Calculated properties

Within PBEsol, HgBi2 (P-3m1) is found to have a volume of 31 Å³ per atom.

TaRh2Zn (I4/mmm) was studied in HSE06 (remark: doubtful: it includes the strain energy of another functional's geometry), where its formation energy from the elements equals -0.8 eV/atom.